Simulation summary

Ta(110) with a top layer of composition Ta0.75Ir0.25 by r²SCAN+rVV10 (remark: the added element's arrangement is assumed) → work function Φ 4.66 eV
H/Si₀.₅Ge₀.₅(100)-(2×1) (two H per dimer, one on each atom), reaction PH3 → PH2* + H* (opening one of the surface's Si-Ge bonds), 10 Pa gas pressure, 1.22 nm² cell by transition-state theory on ωB97M-V//r²SCAN+rVV10 (remark: r2SCAN+rVV10 missed its lab check on sticking probabilities; one random arrangement of the alloy; the product can fall back, so it assumes a further step that takes 1 s) → log₁₀ of the net reaction rate per surface site (s⁻¹) at 150 °C, side reactions ignored -18.3, log₁₀ of the net reaction rate per surface site (s⁻¹) at 250 °C, side reactions ignored -14.6, log₁₀ of the net reaction rate per surface site (s⁻¹) at 350 °C, side reactions ignored -12.0, log₁₀ of the net reaction rate per surface site (s⁻¹) at 450 °C, side reactions ignored -10.2
polar orthorhombic (Pca21) HfO2 with Nd on 12.5% of the cation sites and compensating vacancies on 3.12% of the O sites, stress-free, one quasi-random Hf28Nd4O62 cell, single domain, axis 1 the long one and 3 along the polarization as counted from fluorite by HSE06 hybrid DFT (remark: not checked against measurements; the polar phase is strongly distorted) → C44 76 GPa, C55 59 GPa, C66 83 GPa
gas-phase dissociative electron attachment e⁻ + Ru(dmbd)(CO)3 → Ru(CO)3⁻ + dmbd, dmbd: 2,3-dimethylbutadiene by B2GP-PLYP-D3(BJ)//ωB97X-D3(BJ) (remark: not checked against measurements) → Eth (thermochemical, 0 K) 1.08 eV
reaction Ru(C6H6)(tmm)* → Ru(CH2C(CH)CH2)(C6H6)* + H* on Ru(0001) precovered with 12.6 O per nm², 1.59 nm² cell, tmm: trimethylenemethane by rev-vdW-DF2 (remark: this method missed its lab check on clean surfaces' barriers; includes a transfer of charge that depends on the cell, and is probably overstated; the barrier may be too low, as DFT didn't follow the whole path) → activation energy from the adsorbed reactant 1.12 eV
reaction W(C₂H₄)(CO)₄(g) + e⁻ → W(CO)₄⁻(g) + C₂H₄(g) by ωB97M-V//ωB97X-D3(BJ) (remark: not checked against measurements) → Eth (thermochemical, 0 K) -0.08 eV
MoSi₂ (C11b structure) with Mo replaced by Ag at the (112)[11̄0] STGB, solute coverage 4.89 atoms/nm² by r²SCAN + Landauer transport (remark: this method missed its lab check on pure metals' clean boundaries; the solute changed the boundary's structure; may not be converged; sensitive to the cell, as the crystal has few channels) → segregation-induced change in GB specific resistance 38.4 fΩ m², specific resistance (resistance × area) 53.3 fΩ m², average reflection probability R 87.4 %, specific Landauer conductance (per unit area) 0.01641 ×10¹⁵ S/m²
amorphous mixed oxide of indium, gallium and zinc in the atomic proportions 1:1:2, O atom (neighbours Ga at 1.91 Å (which has 4 O), Zn at 1.93 Å (3 O), Zn at 2.01 Å (4 O); 3.32 Å from the defect) at an O vacancy (charge +1; the missing O was bonded to 1 In, 1 Ga and 2 Zn; nearest metals Zn at 1.7 Å, Zn at 2.0 Å, In at 2.3 Å, Ga at 2.9 Å and Ga at 3.7 Å) by LAK on r²SCAN geometries (remark: a learned potential made the glass; this form is never the stable one in HSE06) → spin-up minus spin-down s-electron count in the atomic PAW sphere 0.004 electrons, l = 1 projected spin population in the atom's PAW augmentation sphere 0.043 electrons